First-principles data

r²SCAN gives monoclinic ordered In0.5Ga0.5NbO4 (P2) a volume of 11.4 Å³ per atom.